Relaxed structures from a DFT study of S on Sb's site at the Sb core of the 30° Shockley partial in AlSb (F-43m)

They can include metastable forms and reference structures, such as a clean host or a free molecule. Learned potentials proposed many of the starting structures, and made any amorphous part.

The defect in the dipole's cell (Al288SSb287, charge +1), relaxed in r2SCAN:
576
Lattice="23.3494 -21.4254 1.0394 22.1577 21.4254 -0.9375 0 0 17.4789" pbc="T T T"
Sb 13.609 10.238 -0.403
Al 16.149 11.122 -0.266
Al 31.3 11.176 -0.327
Sb 18.716 6.674 -0.216
Sb 26.311 6.678 -0.18
Al 21.247 7.559 -0.179
Al 28.826 7.572 -0.237
Sb 21.228 10.238 -0.196
Sb 28.797 10.248 -0.243
Al 23.755 11.128 -0.19
Sb 16.181 13.807 -0.236
Sb 23.77 13.807 -0.152
Al 18.719 14.692 -0.161
Al 26.294 14.703 -0.187
Al 18.776 3.997 -0.14
Al 26.383 4.004 -0.118
Sb 18.791 17.372 -0.063
Sb 26.345 17.38 -0.107
Al 24.003 0.436 0.041
Al 21.329 18.278 -0.037
Sb 13.872 -0.472 0.133
Al 16.395 0.442 0.061
Al 14.101 -3.135 0.276
Al 29.271 -3.12 0.253
Sb 31.913 -7.565 0.419
Sb 34.464 -3.914 0.415
Al 11.631 -6.665 0.516
Al 34.445 -6.62 0.522
Sb 11.592 -3.975 0.507
Sb 9.133 -7.586 0.641
Al 6.709 -3.144 0.746
Al 37.023 -3.072 0.91
Sb 6.988 -0.471 0.878
Al 4.464 0.452 1.024
Sb 44.878 -0.467 1.192
Al 42.386 0.45 1.252
Sb 4.652 3.124 1.308
Sb 37.198 -0.412 1.382
Al 7.229 3.956 1.382
Sb 7.259 6.65 1.491
Al 37.579 4.083 1.624
Sb 37.621 6.745 1.675
Al 9.799 7.537 1.688
Sb 12.353 2.983 1.832
Sb 35.073 3.256 1.816
Al 32.586 7.637 1.807
Sb 32.565 10.3 1.833
Al 12.344 11.164 1.756
Sb 14.878 6.63 1.864
Sb 30.094 6.689 1.94
Sb 17.418 10.224 1.93
Al 27.543 11.146 1.95
Al 14.907 3.933 1.95
Al 30.158 4.011 2.006
Sb 22.525 6.677 2.012
Al 17.417 7.537 1.954
Al 25.047 7.568 2.004
Sb 25.023 10.246 1.991
Al 19.953 11.118 1.986
Sb 19.981 13.802 2.025
Sb 27.55 13.825 1.987
Al 22.512 14.697 2.041
Sb 32.744 -0.456 2.117
Sb 20.065 3.115 2.062
Sb 27.651 3.111 2.07
Al 22.589 4 2.078
Sb 22.583 17.378 2.134
Al 25.116 18.286 2.104
Sb 25.297 -0.457 2.223
Al 20.2 0.443 2.221
Al 27.81 0.437 2.183
Sb 17.683 -0.448 2.254
Al 12.506 0.323 2.316
Sb 20.4 -18.297 2.399
Al 22.921 -17.39 2.359
Sb 22.995 -14.714 2.447
Sb 22.928 -4.013 2.377
Al 17.851 -3.12 2.392
Al 25.45 -3.129 2.381
Al 17.974 -13.801 2.512
Al 25.524 -13.822 2.457
Sb 17.979 -11.13 2.542
Sb 25.55 -11.145 2.485
Al 28.085 -10.264 2.532
Al 20.497 -10.246 2.489
Sb 20.472 -7.573 2.471
Sb 28.076 -7.585 2.5
Al 15.409 -6.684 2.542
Al 22.993 -6.688 2.451
Sb 15.345 -4.013 2.477
Sb 30.566 -4.015 2.478
Al 33.091 -3.081 2.532
Al 30.609 -6.693 2.58
S 10.402 -0.682 2.642
Al 35.055 0.717 2.628
Sb 33.168 -11.189 2.682
Al 12.92 -10.23 2.663
Sb 12.89 -7.553 2.685
Sb 35.715 -7.561 2.738
Al 10.394 -3.022 2.732
Al 7.908 -6.692 2.851
Sb 7.922 -4.012 2.925
Al 38.263 -6.707 2.977
Sb 38.325 -4.024 3.073
Al 8.332 0.344 3.094
Al 40.886 -3.149 3.167
Sb 3.164 -0.457 3.191
Al 0.65 0.453 3.278
Sb 41.147 -0.479 3.415
Al 38.648 0.396 3.526
Sb 8.541 3.017 3.563
Sb 38.805 3.096 3.757
Sb 11.072 6.62 3.909
Al 36.358 7.647 3.864
Al 11.081 3.922 3.959
Al 33.87 4.189 4.007
Sb 33.828 6.829 3.999
Al 13.606 7.545 4.025
Sb 13.612 10.242 3.965
Al 31.307 11.161 4.039
Al 28.83 7.579 4.128
Sb 28.797 10.252 4.126
Al 16.149 11.13 4.103
Sb 16.176 13.818 4.135
Sb 16.239 3.103 4.172
Sb 31.427 3.11 4.178
Al 18.772 3.995 4.227
Al 26.38 4 4.247
Sb 18.714 6.671 4.153
Sb 26.315 6.677 4.186
Al 21.245 7.558 4.188
Sb 21.228 10.236 4.172
Al 23.755 11.128 4.178
Sb 23.772 13.807 4.217
Al 18.716 14.697 4.21
Al 26.295 14.705 4.189
Al 31.525 0.412 4.326
Sb 23.866 3.11 4.272
Sb 18.786 17.378 4.315
Sb 26.346 17.381 4.275
Al 21.327 18.282 4.329
Sb 21.498 -0.45 4.406
Sb 29.024 -0.46 4.407
Al 16.378 0.437 4.416
Al 24.013 0.436 4.39
Sb 24.185 -18.293 4.529
Al 26.728 -17.399 4.537
Al 21.643 -3.122 4.545
Sb 13.861 -0.476 4.509
Al 19.146 -17.399 4.597
Sb 26.793 -14.72 4.634
Al 21.736 -13.823 4.637
Sb 24.264 -7.58 4.642
Sb 19.129 -4.01 4.578
Sb 26.734 -4.023 4.585
Al 29.26 -3.124 4.628
Sb 19.218 -14.721 4.68
Al 29.338 -13.845 4.699
Sb 29.366 -11.156 4.724
Sb 21.756 -11.145 4.669
Al 24.281 -10.256 4.665
Al 16.712 -10.238 4.73
Sb 16.682 -7.569 4.717
Al 19.198 -6.683 4.65
Al 26.793 -6.699 4.67
Al 14.084 -3.138 4.674
Sb 14.194 -11.113 4.826
Al 31.904 -10.262 4.844
Sb 31.917 -7.564 4.787
Sb 34.482 -3.912 4.78
Al 11.625 -6.655 4.884
Al 34.451 -6.62 4.888
Sb 11.577 -3.971 4.921
Sb 9.135 -7.597 5.019
Al 6.706 -3.132 5.16
Al 35.107 0.717 5.244
Al 37.061 -3.105 5.259
Sb 6.973 -0.463 5.274
Al 4.458 0.455 5.375
Sb 44.866 -0.459 5.547
Al 42.354 0.447 5.639
Sb 37.42 -0.479 5.731
Sb 4.646 3.126 5.676
Al 7.217 3.968 5.737
Sb 7.256 6.66 5.842
Al 37.601 4.086 5.949
Sb 37.628 6.747 6.019
Sb 35.112 3.234 6.137
Al 9.796 7.54 6.062
Al 12.343 11.164 6.126
Sb 12.402 3.037 6.203
Sb 14.897 6.66 6.238
Al 32.58 7.642 6.212
Sb 32.564 10.301 6.217
Al 14.93 3.973 6.327
Al 30.149 4.014 6.342
Sb 30.088 6.691 6.307
Al 17.431 7.554 6.324
Sb 17.425 10.237 6.297
Al 27.533 11.127 6.323
Sb 20.066 3.112 6.43
Sb 27.644 3.11 6.437
Al 22.59 3.996 6.446
Sb 22.521 6.672 6.38
Al 25.044 7.56 6.37
Sb 25.014 10.235 6.36
Al 19.958 11.122 6.353
Sb 19.984 13.803 6.39
Sb 27.531 13.8 6.364
Al 22.512 14.699 6.408
Sb 32.954 -0.396 6.475
Sb 22.578 17.378 6.5
Al 25.104 18.291 6.476
Sb 17.706 -0.452 6.597
Sb 25.271 -0.462 6.595
Al 20.218 0.44 6.572
Al 27.771 0.436 6.574
Al 22.922 -17.393 6.723
Sb 22.923 -4.015 6.74
Al 25.445 -3.133 6.748
Al 12.575 0.384 6.716
Sb 20.395 -18.298 6.769
Sb 22.995 -14.716 6.813
Al 25.526 -13.823 6.818
Sb 20.469 -7.573 6.833
Al 22.99 -6.689 6.817
Sb 15.359 -4.027 6.85
Sb 30.59 -3.992 6.843
Al 17.86 -3.123 6.758
Al 17.979 -13.799 6.872
Sb 17.979 -11.13 6.902
Sb 25.553 -11.144 6.851
Al 28.089 -10.26 6.897
Al 20.496 -10.246 6.854
Sb 28.085 -7.577 6.867
Al 15.416 -6.696 6.91
Al 30.62 -6.677 6.946
Al 33.122 -3.046 6.889
Al 12.926 -10.248 7.025
Sb 12.903 -7.58 7.035
Sb 33.167 -11.187 7.053
Sb 35.712 -7.56 7.11
Al 7.884 -6.724 7.228
Al 10.392 -3.1 7.202
Sb 7.908 -4.066 7.317
Al 38.257 -6.704 7.356
Sb 38.308 -4.019 7.467
Al 40.865 -3.136 7.542
Sb 3.151 -0.451 7.543
Al 8.136 0.451 7.545
Al 0.649 0.457 7.625
Sb 41.061 -0.456 7.813
Sb 10.477 -0.584 7.982
Al 38.551 0.477 7.97
Sb 8.46 3.102 7.955
Sb 38.782 3.155 8.137
Al 36.365 7.606 8.224
Al 11.046 3.905 8.309
Sb 11.065 6.612 8.281
Sb 13.609 10.242 8.336
Al 33.866 4.057 8.352
Sb 33.852 6.727 8.356
Al 13.598 7.544 8.395
Al 31.297 11.157 8.413
Sb 16.259 3.1 8.54
Sb 31.388 3.132 8.536
Sb 18.72 6.677 8.523
Al 28.824 7.562 8.501
Sb 21.226 10.238 8.543
Sb 28.792 10.235 8.496
Al 16.149 11.124 8.472
Al 23.751 11.125 8.549
Sb 16.18 13.809 8.501
Al 31.6 0.469 8.618
Sb 23.869 3.107 8.642
Al 18.782 4.001 8.598
Al 26.383 3.999 8.618
Sb 26.308 6.673 8.557
Al 21.249 7.56 8.559
Sb 23.76 13.804 8.589
Al 18.717 14.694 8.574
Al 26.28 14.701 8.558
Sb 26.323 17.378 8.649
Sb 29.09 -0.452 8.744
Sb 18.786 17.374 8.672
Al 21.321 18.281 8.692
Sb 21.504 -0.454 8.769
Al 16.501 0.435 8.806
Al 24.01 0.434 8.764
Sb 24.181 -18.291 8.896
Al 26.721 -17.392 8.903
Sb 19.139 -4.018 8.942
Al 21.65 -3.126 8.914
Sb 14.018 -0.475 8.873
Al 19.144 -17.39 8.968
Sb 19.213 -14.712 9.049
Sb 26.791 -14.714 9
Al 21.735 -13.819 9.004
Sb 21.755 -11.141 9.036
Al 24.281 -10.253 9.031
Sb 24.264 -7.575 9.009
Al 19.201 -6.692 9.018
Al 26.796 -6.694 9.036
Sb 26.739 -4.016 8.951
Al 14.111 -3.145 9.049
Al 29.269 -3.12 8.991
Al 29.336 -13.844 9.06
Sb 29.364 -11.156 9.09
Al 16.713 -10.259 9.098
Sb 16.69 -7.589 9.081
Sb 14.2 -11.156 9.181
Al 31.902 -10.258 9.213
Sb 31.913 -7.562 9.158
Sb 34.466 -3.911 9.154
Al 11.67 -6.775 9.276
Al 34.446 -6.618 9.26
Sb 11.65 -4.132 9.296
Sb 9.139 -7.614 9.389
Al 6.68 -3.131 9.517
Al 37.026 -3.069 9.647
Sb 6.789 -0.445 9.674
Al 4.32 0.472 9.793
Sb 44.879 -0.462 9.892
Al 42.386 0.451 9.971
Sb 37.205 -0.409 10.119
Sb 4.612 3.139 10.059
Al 7.176 4.018 10.122
Sb 7.239 6.697 10.229
Al 37.578 4.087 10.36
Sb 37.617 6.75 10.408
Al 9.792 7.546 10.428
Al 32.584 7.617 10.546
Al 12.343 11.169 10.495
Sb 12.392 3.023 10.554
Sb 35.073 3.256 10.554
Sb 14.893 6.651 10.603
Sb 32.568 10.274 10.569
Al 14.931 3.961 10.686
Al 30.155 4.001 10.746
Sb 30.089 6.676 10.678
Al 17.428 7.55 10.693
Al 25.044 7.556 10.742
Sb 17.42 10.234 10.669
Sb 25.009 10.23 10.73
Al 19.953 11.121 10.725
Al 27.527 11.113 10.689
Sb 27.517 13.783 10.728
Sb 20.078 3.114 10.799
Sb 27.647 3.106 10.809
Al 22.597 3.999 10.816
Sb 22.523 6.673 10.75
Sb 19.972 13.803 10.764
Al 22.499 14.695 10.779
Al 25.072 18.286 10.844
Sb 32.744 -0.454 10.857
Al 27.804 0.432 10.922
Sb 22.551 17.374 10.874
Sb 17.794 -0.461 10.981
Sb 25.289 -0.459 10.96
Al 12.659 0.376 11.028
Al 20.278 0.445 10.956
Sb 20.397 -18.295 11.133
Al 22.918 -17.387 11.088
Sb 22.926 -4.013 11.113
Al 17.89 -3.133 11.13
Al 25.45 -3.132 11.118
Sb 22.993 -14.711 11.181
Al 17.973 -13.803 11.249
Al 25.523 -13.819 11.186
Sb 25.548 -11.142 11.22
Al 20.495 -10.247 11.226
Sb 20.469 -7.572 11.208
Sb 28.075 -7.585 11.236
Al 22.991 -6.689 11.188
Sb 15.395 -4.049 11.21
Sb 30.565 -4.013 11.217
Sb 17.976 -11.133 11.279
Al 28.085 -10.266 11.265
Al 15.436 -6.718 11.279
Al 30.608 -6.692 11.319
Al 33.091 -3.08 11.271
Sb 33.166 -11.181 11.423
Al 12.948 -10.324 11.396
Sb 12.951 -7.679 11.41
Al 35.058 0.716 11.366
Sb 35.716 -7.557 11.477
Al 10.4 -3.308 11.522
Al 7.871 -6.757 11.59
Al 38.263 -6.705 11.715
Sb 7.871 -4.099 11.671
Sb 38.325 -4.022 11.811
Al 40.886 -3.145 11.905
Sb 3.043 -0.455 11.946
Al 7.985 0.473 11.899
Sb 10.368 -0.678 12.04
Al 0.562 0.463 12.022
Sb 41.158 -0.474 12.148
Al 38.657 0.399 12.263
Sb 8.46 3.101 12.311
Sb 38.803 3.101 12.497
Sb 11.064 6.609 12.645
Al 36.364 7.629 12.616
Al 11.059 3.903 12.669
Al 33.87 4.183 12.749
Sb 33.827 6.822 12.743
Sb 13.608 10.243 12.704
Al 13.6 7.545 12.759
Al 16.146 11.13 12.843
Al 31.304 11.125 12.777
Sb 16.268 3.105 12.903
Sb 31.425 3.107 12.919
Sb 18.723 6.678 12.891
Sb 26.311 6.668 12.927
Al 21.251 7.56 12.928
Al 28.826 7.561 12.869
Sb 21.225 10.236 12.912
Sb 28.79 10.231 12.864
Al 23.75 11.122 12.918
Sb 16.172 13.818 12.875
Al 26.275 14.691 12.922
Sb 23.865 3.106 13.014
Al 18.79 4.004 12.964
Al 26.379 3.994 12.989
Sb 23.756 13.8 12.955
Al 18.712 14.697 12.952
Sb 26.306 17.367 13.005
Sb 29.019 -0.461 13.149
Al 16.547 0.445 13.143
Al 24.023 0.433 13.142
Al 31.522 0.41 13.067
Sb 18.775 17.378 13.058
Al 21.312 18.283 13.076
Sb 14.088 -0.488 13.174
Sb 21.512 -0.451 13.17
Sb 24.156 -18.287 13.273
Al 19.145 -17.397 13.336
Al 26.694 -17.378 13.28
Sb 19.146 -4.015 13.327
Sb 26.731 -4.024 13.326
Al 21.657 -3.124 13.291
Sb 19.216 -14.718 13.42
Sb 26.779 -14.703 13.376
Al 21.735 -13.822 13.376
Al 29.324 -13.827 13.447
Sb 21.753 -11.144 13.409
Al 24.28 -10.257 13.404
Sb 24.261 -7.579 13.382
Al 19.206 -6.689 13.398
Al 26.792 -6.701 13.41
Al 14.138 -3.163 13.392
Al 29.258 -3.125 13.369
Sb 29.361 -11.143 13.468
Al 16.717 -10.251 13.477
Sb 16.694 -7.582 13.467
Sb 31.917 -7.561 13.528
Sb 34.483 -3.911 13.52
Sb 14.203 -11.138 13.591
Al 31.903 -10.258 13.586
Al 11.689 -6.864 13.613
Al 34.451 -6.619 13.628
Sb 11.708 -4.236 13.612
Sb 9.141 -7.642 13.746
Al 6.655 -3.145 13.867
Al 37.064 -3.104 14
Sb 6.704 -0.456 14.034
Al 35.112 0.715 13.983
Al 4.259 0.487 14.149
Sb 44.843 -0.459 14.316
Al 42.337 0.447 14.392
Sb 4.607 3.144 14.42
Sb 37.429 -0.478 14.469
Al 7.181 4.003 14.488
Sb 7.239 6.683 14.6
Al 37.603 4.085 14.697
Sb 37.629 6.745 14.776
Al 9.793 7.534 14.799
Sb 12.432 3.061 14.917
Sb 35.114 3.232 14.88
Al 12.342 11.163 14.866
Sb 10.412 -0.671 15.021
Al 14.956 3.994 15.048
Sb 14.904 6.674 14.968
Al 32.58 7.636 14.956
Sb 17.427 10.242 15.037
Sb 32.565 10.294 14.964
Al 30.148 4.012 15.086
Sb 22.521 6.672 15.122
Sb 30.087 6.688 15.051
Al 17.439 7.561 15.061
Al 25.043 7.557 15.111
Sb 25.011 10.232 15.1
Al 19.959 11.124 15.095
Al 27.531 11.118 15.058
Sb 19.982 13.804 15.132
Sb 27.524 13.789 15.09
Sb 32.956 -0.396 15.214
Sb 20.068 3.113 15.174
Sb 27.643 3.109 15.181
Al 22.591 3.996 15.189
Al 22.51 14.697 15.15
Sb 22.57 17.375 15.242
Al 25.093 18.285 15.214
Sb 25.269 -0.462 15.35
Al 12.799 0.424 15.302
Al 20.231 0.443 15.344
Al 27.77 0.435 15.321
Sb 17.723 -0.452 15.387
Sb 20.385 -18.297 15.513
Al 22.91 -17.388 15.472
Sb 22.924 -4.016 15.491
Al 17.878 -3.124 15.506
Al 25.446 -3.134 15.493
Sb 22.99 -14.712 15.557
Al 17.979 -13.8 15.618
Al 25.521 -13.818 15.566
Sb 25.551 -11.14 15.594
Al 28.087 -10.258 15.645
Al 20.497 -10.247 15.599
Sb 20.471 -7.574 15.584
Sb 28.084 -7.576 15.61
Al 22.991 -6.69 15.563
Sb 15.381 -4.033 15.588
Sb 30.589 -3.991 15.583
Al 33.122 -3.047 15.629
Sb 17.98 -11.131 15.653
Al 15.423 -6.704 15.657
Al 30.62 -6.676 15.687
Al 10.403 -3.258 15.712
Sb 33.166 -11.191 15.793
Al 12.935 -10.276 15.799
Sb 12.921 -7.615 15.831
Sb 35.711 -7.562 15.85
Al 7.879 -6.749 15.939
Sb 7.891 -4.089 16.002
Al 38.256 -6.705 16.098
Al 8.177 0.433 16.105
Sb 38.306 -4.02 16.21
Al 40.864 -3.137 16.289
Sb 3.108 -0.46 16.349
Al 0.619 0.459 16.407
Sb 41.059 -0.458 16.569
Al 38.55 0.474 16.718
Sb 8.497 3.066 16.653
Sb 38.782 3.15 16.883
Al 11.068 3.895 17.036
Sb 11.07 6.602 17.015
Al 36.364 7.614 16.983
Al 33.867 4.06 17.094
Sb 33.852 6.731 17.103
Al 13.602 7.539 17.131
Sb 16.243 3.106 17.276
Sb 31.39 3.134 17.279
Al 31.604 0.47 17.358
Sb 23.869 3.11 17.386
Sb 21.494 -0.453 17.541
Sb 29.095 -0.451 17.486
Sb 24.175 -18.288 17.644
Al 19.143 -17.391 17.715
Al 26.715 -17.387 17.657
Sb 19.134 -4.014 17.7
Sb 26.741 -4.016 17.695
Al 21.647 -3.125 17.664
Sb 19.214 -14.713 17.794
Sb 26.787 -14.711 17.75
Al 21.735 -13.819 17.75
Al 29.334 -13.845 17.824
Sb 29.364 -11.157 17.84
Sb 21.757 -11.142 17.781
Al 16.711 -10.25 17.847
Al 24.282 -10.254 17.776
Sb 16.684 -7.579 17.839
Sb 24.267 -7.576 17.753
Al 19.199 -6.688 17.768
Al 26.797 -6.693 17.779
Sb 14.198 -11.145 17.963
Al 31.902 -10.262 17.953
